DFT results

1. LaPtCu2 in R3m: r2SCAN atomic volume 19 Å3/atom
2. UCo2Ni2Sn in P-4m2, periodic 2/2 multilayer: PBEsol reflectivity at 589 nm 57.62 %, index of refraction at 589 nm 3.984, imaginary refractive index (589 nm) 3.572, index of refraction at 193 nm 1.286, imaginary refractive index (193 nm) 2.382
3. Pd2AgZn in P4/mmm: SCAN atomic volume 15 Å3/atom
4. WNi3 in P4/mmm: r2SCAN mean density of states in a window of roughly ±0.4 eV centred on E_F 1.441 states/eV per atom
5. In2Al2N3P in R3m: WC calculated VBM–CBM gap 0.0 eV
6. Mg2ZnAs2 in P3m1: r2SCAN+D3(BJ) heat of formation -0.6 eV per atom
7. HgCu2SbS4 in I-42m: HSE06 calculated VBM–CBM gap 0.0 eV
8. TiPd2 in I4/mmm: PBEsol density ρ 9.663 g cm⁻³, average nearest-neighbor distance 2.655 Å, cell parameter a 3.229 Å, length of lattice vector c 8.594 Å, average distance from Pd to its 10 nearest neighbors 2.739 Å; vs experiment: a = 3.24, c = 8.48 Å (MoSi2 type)